Calculated properties

ZrWO5 (I4mm); PBEsol; formation energy: -2.57 eV per atom